First-principles data

Within DFT (r2SCAN), an O atom (bonded to 4 In; to 4 In and 1 Zn without the defect; 2.61 Å from the defect) at an O vacancy holding one H (charge +1; as H on metal; the missing O was bonded to 2 In and 1 Ga; nearest metals Ga at 1.9 Å, In at 2.0 Å, In at 2.4 Å, Ga at 3.3 Å and Zn at 3.4 Å) in InGaZnO4 (amorphous, quench rate = 3 K/ps) (remark: not checked against measurements; a learned potential made the glass; without the cell's charged background, about 0.2 eV higher per unit of positive charge; with the core hole its sign may differ) is found to have an initial-state O 1s binding energy relative to the average for oxygen in the defect-free film of 0.13 eV and an initial-state contribution to the O 1s binding energy shift, referenced to the same atom with no defect present of 0.06 eV.